DFT-LDA run on Al,Ga-codoped polar orthorhombic (Pca2_1) Hf0.5Zr0.5O2 with Al on 3.12% and Ga on 3.12% of the cation sites and compensating vacancies on 1.56% of the O sites, fully relaxed, one Hf15Zr15AlGaO63 special quasirandom structure (SQS), single-domain, x_1 along the long axis and x_3 along P, with P referenced to fluorite (remark: not checked against measurements) finished: piezoelectric charge constant d33 = -2.9 pm/V, piezoelectric charge constant d31 = -2.2 pm/V, piezoelectric charge constant d32 = -2.0 pm/V, piezoelectric charge constant d15 = -4.7 pm/V, piezoelectric charge constant d24 = 16.8 pm/V, d33,f (clamped film, along c) = -4.25 pm/V
harmonic transition-state theory on optB88-vdW//rev-vdW-DF2 run on H loss from cyclo[CCHCH(O)CHCHCH]* to the surface, giving cyclo[CCCH(O)CHCHCH]* + H*, on Ir(211) (remark: the same calculation in rev-vdW-DF2 missed its lab check on barriers) finished: decadic logarithm of the forward rate coefficient in s⁻¹ at 200 °C = 8.0, decadic logarithm of the forward rate coefficient in s⁻¹ at 300 °C = 9.0, decadic logarithm of the forward rate coefficient in s⁻¹ at 400 °C = 9.6, log10 of the reverse reaction rate per site in s⁻¹ at unit coverages and 300 °C = 5.4